Calculated properties

With r2SCAN, we obtain for zinc sulfide (ZnS) (P63mc, no. 186) (WZ, [0001] tension, other σij = 0) a volume change at 1% tensile strain of 0.5 %, a volume change at 2.5% tensile strain of 1.4 %, a volume change at 5% tensile strain of 2.8 %, a volume change at 7.5% tensile strain of 4.4 %, a volume change at 10% tensile strain of 6.2 % and a volume change at 12.5% tensile strain of 8.3 %.
Calculations on V_Si near the nitrided SiO2/4H-SiC interface on the polar faces (3.2 Å into the 4H-SiC from interface 1, the Si face, (0001), of 4H-SiC against nitrided SiO2, at a site bonded to 4 C) with HISS (remark: one site in one model; shallow levels aren't counted; the defect moves or rebonds away from this site; its rebonding leaves an atom further out short of a bond; a broken-symmetry spin state) yield a lowest-formation-energy charge state with the Fermi level at the valence band edge of 4H-SiC of 2 e and a q at EF = E_CBM (4H-SiC) of -3 e.
Calculations on the reaction Si-C + CH3OH → Si-OCH3 + H-C of one molecule with one Si-C bond in amorphous silicon oxycarbide with 9% C and no H (modelled as Si42C10O64) (at one 1.92 Å bond picked as typical, with the attacked Si bonded to 2 O and 2 C, and the leaving C to 4 Si at angles of 100°, 110° and 113° to the bond) with r2SCAN+rVV10 (remark: this method missed its lab check on reaction energies; the glass is a bond-switching model) yield an overall reaction energy from the free gas molecule and guest-free glass to the product (negative if downhill) of 1.78 eV.
With PBEsol, we obtain for randomly distributed substitutional Pd on Ir sites in iridium (Ir) (Fm-3m, no. 225) (defect-to-lattice-site ratio 12.0:100) a density of states at the Fermi level of 0.99 states/(eV atom).
Calculations on the reaction Zr(CH3O)(MeCp)2(CH3)* → Zr(CH3O)(MeCp)2(CH2)* + H* on Si-terminated ZrSi2(021) (axes c < a < b) with rev-vdW-DF2 (remark: this method missed its lab check) yield a barrier height from the adsorbed reactant to the transition state of 0.75 eV and a saddle-point energy with respect to the gaseous reactant of -0.67 eV.
Calculations on Cr at the Cu(111)/bcc Ta(110) coincidence interface (0.78 nm² of interface per solute atom, supercell with 14:10 surface cells, rotation angle 10.2°, in-plane strains in Ta of 3.1% and -2.7%) with r2SCAN (remark: this method missed its lab check; an idealized interface, with no sites tried inside the Ta; the conductor would break within itself first) yield a change in ideal work of separation per segregant atom, Rice-Wang thermodynamic model, segregant on the Cu fracture surface (negative if embrittling) of 0.13 eV and a change in the Griffith work of interfacial separation due to the solute (solute on the Cu fracture surface) of 0.03 J/m².
Calculations on an O atom (neighbours Zn at 1.99 Å (which has 4 O), In at 2.11 Å (6 O), In at 2.12 Å (5 O); 3.23 Å from the defect) at an O vacancy (charge 0; the missing O was bonded to 3 In and 1 Zn; nearest metals In at 2.0 Å, In at 2.2 Å, In at 2.5 Å, Zn at 3.3 Å and In at 3.5 Å) in amorphous In-Zn oxide (In:Zn = 5:1) (1 eV broadening, energy scale calibrated to ZnO's measured peak) with r2SCAN with half a core hole (remark: such values missed their lab check; a learned potential made the glass; it may ionize in a larger cell) yield a rising-edge energy at 0.25 Mb in the O K-edge absorption spectrum of 531.00 eV, an E_centroid (O K-edge XAS, 528–548 eV) of 538.36 eV, an O K-edge XAS peak position (1st of 4 peaks) of 533.0 eV, a photon energy of O K-edge absorption peak 2 of 4 of 538.3 eV, an energy of the 3rd of 4 absorption maxima at the oxygen K edge of 542.3 eV and a position of the 4th of 4 absorption peaks at the O K edge of 544.4 eV.
Calculations on Ti replacing Si adjacent to a C self-interstitial in 4H-silicon carbide (4H polytype, charge +1, spin 1/2, on the quasi-cubic site of Si, about Cs symmetry, nucleus: C with 4 Si at 1.87 to 1.89 Å, 3.05 Å from the atom with the most spin, mean of 2 alike) with HSE06 (remark: this charge is never the stable one) yield a smallest-magnitude principal component of the carbon-13 HFC tensor of 8.39 MHz, a ¹³C hyperfine principal value A2 (intermediate in magnitude) of 8.56 MHz, a principal ¹³C hyperfine coupling constant of largest magnitude of 14.2 MHz and a core polarisation term of the ¹³C isotropic HFCC of -1.69 MHz.
Calculations on Al replacing Ge adjacent to Y replacing Ge in hexagonal germanium dioxide (lowest-energy configuration for each charge state) with HSE06 (remark: not checked against measurements) yield a (−/0) level relative to the valence band maximum of 2.75 eV, a pressure coefficient of ε(0/-1) − EV of 83 meV/GPa and a rate of change with pressure of EC − ET for the (0/-1) level of -27 meV/GPa.
With HSE06-D3(BJ)//r2SCAN+rVV10, we obtain for the etch step (*N)(*O)2Si(NH2) + HF(g) → (*N)(*O)SiF(NH2) + *OH (HF breaking the Si-O back bond) on non-crystalline Si2N2O with functional groups at areal densities of 1.7 nm⁻² (NH2), 3.4 nm⁻² (OH) and 3.4 nm⁻² (NH) (Si site with initial bond lengths Si-O 1.63, 1.64 Å and Si-N 1.71, 1.72 Å, breaking the 1.63 Å bond, 1.18 nm² cell) (remark: r2SCAN+rVV10 missed its lab check on barriers; its edge-sharing tetrahedra may be unusually reactive; one patch of a glass that a learned potential made; one site of one small amorphous model; the surface is metastable, as it has a lower form) an intrinsic activation barrier (referenced to the adsorbed reactants) of 1.15 eV, an ETS (relative to separated reactants) of 0.23 eV and a backward barrier of 0.45 eV.
With ωB97M-V/SMD//B3LYP-D4 with 12 explicit outer waters, we obtain for the aqueous equilibrium [Ba(H2O)9]²⁺ + C2H6O7P2²⁻ ⇌ [Ba(C2H6O7P2)(H2O)7] + 2 H2O (ligand, in any protonation state: 1-hydroxyethane-1,1-diphosphonate) (remark: this method missed its lab check; the method's mean absolute error on like measurements is 2.5 log units) a log K for binding at 25 °C of 2.3 and a ΔrG° at 25 °C of -12.9 kJ mol⁻¹.
With BEEF-vdW on rev-vdW-DF2 geometries, we obtain for an ordered monolayer of the phosphonic acid C6H6F9O3P (R-PO(OH)2 → RPO3H* + H*, R = 1H,1H,2H,2H-perfluorohexyl, H* on a surface anion) on clean (10-10) facet of GaN (remark: this kind of calculation missed its lab check; at one density or more, protons moved, so the layer isn't quite the equation's product) a packing density with the lowest energy per molecule among 2.03, 2.43 and 3.04 of 3.04 molecules/nm².